Computed values

zinc-blende GaAs [F-43m], Be on Ga's site next to Ga on As's site, charge -1, C3v symmetry by DFT (r2SCAN) → ⟨d(Be–As)⟩ (defect Be, 3 neighbors, 64-site cell, 1 k-point) 2.215 Å, net spin magnetic moment 0 μ_B
CuAu-type GaInAs₂, (Te_As–Be_Ga) defect complex, layer-by-layer In/Ga ordering on (001) in place of the nearly random real alloy, charge q = 0, Cs-symmetric by RPBE at r2SCAN's lattice → ⟨d(Be–As)⟩ (defect Be, 3 neighbors, 64-site cell, 1 k-point) 2.268 Å